Simulation summary

gaseous FeOBr2, name: dibromooxoiron by ωB97M-V without VV10//ωB97X-D3(BJ) (remark: not checked against measurements) -> isotropic static electronic polarizability 12.6 Å³
gaseous SnEtCl2, name: dichloro(ethyl)tin by ωB97M-V without VV10//ωB97X-D3(BJ) (remark: not checked against measurements) -> isotropic static electronic polarizability 14.6 Å³
gaseous GaF3(OMe2), name: (dimethyl ether)trifluorogallium by ωB97M-V without VV10//ωB97X-D3(BJ) (remark: not checked against measurements) -> isotropic static electronic polarizability 8.28 Å³
gaseous GeClI3, name: chlorotriiodogermane by ωB97M-V without VV10//ωB97X-D3(BJ) (remark: not checked against measurements) -> isotropic static electronic polarizability 22.4 Å³
gaseous SiH(NMe2)3, name: tris(dimethylamino)silane (3DMAS) by ωB97M-V without VV10//ωB97X-D3(BJ) (remark: not checked against measurements) -> isotropic static electronic polarizability 19.0 Å³
gaseous GeH(NH2)3, name: triaminogermane by ωB97M-V without VV10//ωB97X-D3(BJ) (remark: not checked against measurements) -> isotropic static electronic polarizability 8.79 Å³
gaseous Hf(EtCp)(NMe2), name: (dimethylamido)(ethylcyclopentadienyl)hafnium by ωB97M-V without VV10//ωB97X-D3(BJ) (remark: not checked against measurements; spin-contaminated) -> isotropic static electronic polarizability 25.8 Å³
gaseous ZnMeEt, name: ethyl(methyl)zinc by ωB97M-V without VV10//ωB97X-D3(BJ) (remark: not checked against measurements) -> isotropic static electronic polarizability 9.68 Å³